ωB97M-V//ωB97X-D3(BJ) run on gaseous Hf, name: hafnium atom (remark: not checked against measurements; an atom's spin-orbit lowering may be too small; spin-contaminated) finished: AIE = 6.46 eV
B2GP-PLYP-D3(BJ)//ωB97X-D3(BJ) run on gaseous GaClBr2, name: dibromochlorogallium (remark: not checked against measurements) finished: AIE = 10.49 eV, vertical electron affinity = 0.63 eV, EA_ad = 1.95 eV, anion VDE = 3.13 eV
B2GP-PLYP-D3(BJ)//ωB97X-D3(BJ) run on gaseous Co(CO)2(NO)(N2), name: dicarbonyl(dinitrogen)(nitrosyl)cobalt (remark: not checked against measurements) finished: AIE = 7.42 eV, vertical electron affinity = 0.06 eV, adiabatic EA with the anion optimized to a complex of weakly interacting fragments = 1.05 eV, vertical detachment energy of the anion (weakly bound fragments) = 1.87 eV
B2GP-PLYP-D3(BJ)//ωB97X-D3(BJ) run on gaseous InCl2(OEt), name: dichloro(ethoxo)indium (remark: not checked against measurements; the ion is at best metastable) finished: AIE = 9.48 eV
B2GP-PLYP-D3(BJ)//ωB97X-D3(BJ) run on gaseous GaHEt2, name: diethylhydridogallium (remark: not checked against measurements) finished: AIE = 8.27 eV
r²SCAN-D4//ωB97X-D3(BJ) run on gaseous NMe2, name: dimethylaminyl radical (remark: a ground state's spin is unsure; the ion is taken intact, though it has a lower isomer) finished: AIE = 8.61 eV
ωB97M-V//ωB97X-D3(BJ) run on gaseous CH3SO (remark: not checked against measurements) finished: AIE = 8.96 eV
r²SCAN-D4//ωB97X-D3(BJ) run on gaseous CuF, name: copper monofluoride (remark: not checked against measurements; the double hybrid and the other functionals disagree) finished: AIE = 10.28 eV
ωB97M-V//ωB97X-D3(BJ) run on gaseous CH3CHSSCH2CH3 (remark: not checked against measurements) finished: AIE = 6.44 eV
r²SCAN-D4//ωB97X-D3(BJ) run on gaseous SiHBr2I, name: dibromoiodosilane finished: AIE = 9.51 eV
r²SCAN-D4//ωB97X-D3(BJ) run on gaseous GaCl(NMe2)2, name: chlorobis(dimethylamido)gallium (remark: not checked against measurements) finished: AIE = 7.47 eV, EA_ad = 0.78 eV, anion VDE = 1.91 eV
ωB97M-V//ωB97X-D3(BJ) run on gaseous ZnBrI, name: bromoiodozinc (remark: not checked against measurements) finished: AIE = 9.82 eV, EA_ad = 1.27 eV